Simulation summary

PBEsol run on Au₂GaBSe₄ (Ama2) finished: formation energy = -0.07 eV per atom
RPA@r²SCAN run on zirconium nickel germanide (ZrNi₃Ge₄) (Pm) finished: formation energy = -0.21 eV per atom
HSE06+D3(BJ) run on Si₆H₂₂N₂O₆P₂ (P2₁/c) (remark: doubtful: it includes the strain energy of another functional's geometry) finished: formation energy = -0.56 eV per atom
LAK run on In₃Al₃As₅Sb (P3m1) (remark: doubtful: it includes the strain energy of another functional's geometry) finished: formation energy = -0.40 eV per atom